Simulation summary

monoclinic YLuGe2O7 (space group C2, monoclinic) was studied in r2SCAN+D3(BJ), where its mean electron mass equals 0.43 m_e.
Within LDA, monoclinic YAgTe2 (space group P2/m, monoclinic) is found to have a mean electron mass of 0.24 m_e.
BaSrCa2Sn2 (space group Pmn21) was studied in LMBJ, where its mean electron mass equals 0.25 m_e.
rhombohedral Al8PAs7 (space group R3m, rhombohedral) was studied in PBEsol, where its mean electron mass equals 0.32 m_e.
Within SOGGA, K2AcLaTe4 (space group P2/m) (remark: doubtful) is found to have a mean electron mass of 0.49 m_e.
trigonal RbIrTe2 (space group P-3m1, trigonal) was studied in PBEsol, where its mean electron mass equals 0.28 m_e.
Within PBEsol+D4, trigonal Na6OTe2 (space group P-3m1, trigonal) is found to have a mean electron mass of 0.19 m_e.
Within r²SCAN, Sr2BiNbO6 (space group R-3) is found to have a mean electron mass of 0.54 m_e.